## CsSrCuBr4 (P21/m)
r²SCAN+rVV10 results
conduction-band effective mass: 0.35 m_e

## Cs2CoVSe4 (Fddd)
r²SCAN+rVV10 results
conduction-band effective mass: 7.70 m_e

## Fr2TlInBr6 (Fm-3m, cubic)
r²SCAN+rVV10 results
conduction-band effective mass: 0.32 m_e

## Bi2CoTiO6 (P21/c, monoclinic)
r²SCAN+U results
conduction-band effective mass: 1.20 m_e

## C22H18N4O4 (P-1, triclinic)
r²SCAN+rVV10 results
conduction-band effective mass: 3.00 m_e

## Li4BeCl6 (Cc, monoclinic)
DFT-r2SCAN results
conduction-band effective mass: 0.53 m_e

## C15H15NSe2 (P-1, triclinic)
r²SCAN+rVV10 results
conduction-band effective mass: 3.00 m_e

## TlCrO4F (C2/m, monoclinic)
DFT-r2SCAN results
conduction-band effective mass: 1.80 m_e